r2SCAN+rVV10 gives Au1 Ba2 Bi4 Pd3 [P-4m2] an electron occupation of the 6s subshell per bismuth atom of 1.8, a band center ε_6s − E_F of occupied Bi states of -11.09 eV, an electron occupation of the 6p subshell per bismuth atom of 3.7 and a band center ε_6p − E_F of occupied Bi states of -2.89 eV.
r2SCAN meta-GGA gives Sc2HfFe [Cmcm] an electron occupation of the 3d subshell per scandium atom of 1.9, a band center ε_3d − E_F of occupied Sc states of -1.36 eV, an electron occupation of the 5d subshell per hafnium atom of 3.2, a band center ε_5d − E_F of occupied Hf states of -1.49 eV, an electron occupation of the 3d subshell per iron atom of 6.9 and a band center ε_3d − E_F of occupied Fe states of -2.00 eV.